Simulation summary

DFT-HSE06 run on RuPdO4 [Cmmm] finished: calculated minimum direct band gap = 1.08 eV
r2SCAN+rVV10 run on Ga3AsTe2Se [Cm] finished: As-site Vzz = 1.99 ×10²¹ V/m², EFG asymmetry parameter η at the As site = 0.31, abs(CQ) for As = 15.0 MHz, As NQR frequency ν_NQR (highest line) = 7.59 MHz, Se-site Vzz = -34.9 ×10²¹ V/m², EFG asymmetry parameter η at the Se site = 0.40
r2SCAN+rVV10 run on Y8Ge3AsTe4 [R-3m] finished: optical reflectivity R at 450 nm = 33 %, optical reflectivity R at 550 nm = 36 %, optical reflectivity R at 633 nm = 38 %, optical reflectivity R at 650 nm = 38 %
r2SCAN+rVV10 run on Rb4SrBr6 [R-3c] finished: calculated VBM–CBM gap = 4.86 eV
DFT-HSE06 run on PbCaF6 [Fm-3m] finished: calculated minimum direct band gap = 5.99 eV, calculated energy gap including spin-orbit interaction = 6.01 eV, calculated lowest direct bandgap including spin-orbit interaction = 6.01 eV
r2SCAN+rVV10 run on C10H14N8O5 [Pmmn] finished: average net Bader charge per C atom = 1.25 e, average net Bader charge per H atom = 0.29 e, average net Bader charge per O atom = -1.27 e, average net Bader charge per N atom = -1.29 e
DFT-r2SCAN run on CuNiNb [Immm] finished: resistivity × MFP, worst axis = 8.67 ×10⁻¹⁶ Ω m²
r2SCAN+U run on Cr3B7O13Cl [F-43c] finished: avg. spin mag. moment per Cr (own + induced) = 4 μ_B
DFT-r2SCAN run on Ag3Pd2Mg4 [P-3m1] finished: ratio of absorption cross-section to particle volume for a small sphere suspended in water at wavelengths of 400 to 700 nm = 34 μm²/μm³, ratio of absorption cross-section to particle volume for a small sphere suspended in water at wavelengths of 700 to 1350 nm = 0.99 μm²/μm³
DFT-r2SCAN run on TaZnAl [Amm2] finished: DOS(EF) (with SOC) = 0.18 per eV per atom, cohesive energy Ec including the spin-orbit interaction = 4.52 eV/atom
r2SCAN+U run on Bi2NiUO8 [Cmmm] finished: abs(CQ) for Ni = 28.8 MHz, Ni NQR frequency ν_NQR (highest line) = 14.7 MHz
DFT-r2SCAN run on LaCuAsF [P4/nmm] finished: average net Bader charge per La atom = 1.89 e, average net Bader charge per Cu atom = 0.12 e, average net Bader charge per As atom = -1.16 e, average net Bader charge per F atom = -0.84 e